Formula; Symmetry; System; Method; Result
WAl12; Im-3; Ti substituting for W, 1 in 4; r2SCAN+SOC; substitution energy 0.32 eV
L12 Ni3Ge; -; -; LDA (VWN); density of states within about 0.4 eV of the Fermi level 0.687 states/eV per atom
TaWAl6; Cmmm, #65; -; HSE06; calculated band gap 0.00 eV
TaSnSe2; P63/mmc, #194; -; r²SCAN; volume 23.6 Å³ per atom
Mg3La3AuIn2; P31m; -; HSE12s; density of states within about 0.4 eV of the Fermi level 0.721 states/eV per atom
ordered MoS0.5Te1.5; C2/m, #12; sheet, 2 layers; HSE06; calculated band gap 1.09 eV
FePtNi2; I4/mmm, #139; neutral nickel-site vacancy (V_Ni) (site 2 of 2), 48-atom cell; r²SCAN; "density of states within about 0.4 eV of the Fermi level 0.597 states/eV per atom; spin polarisation near the Fermi level -60.20 %; net spin moment of the cell 61.17 μB; largest spin moment on one atom 3.372 μB"
LaScAl2; P4/mmm; (110) surface, 5.0 Å film; r²SCAN; "mean distance to the nearest neighbour 3.011 Å; distance between the film's outermost nuclei 3.228 Å; shortest distance between two atoms 2.908 Å"